Simulation summary

r2SCAN+rVV10 gives a surface Ir atom (bonded to 9 Ir, and to C and Mo of the adsorbate; 0.2 Å above the adsorbate-free surface's top heavy atom; one of 2 alike) beside intact adsorbed Mo(CO)6 on clean Ir(111) surface (adsorption density 0.98 nm⁻²) (remark: at best metastable, as a reacted form is lower) a minimum Ir–Ir bond length of 2.70 Å, a maximum bond distance r_max(Ir–Ir) of 2.88 Å, an iridium–carbon bond distance to the adsorbate of 1.93 Å and an iridium–molybdenum bond distance to the adsorbate of 2.83 Å.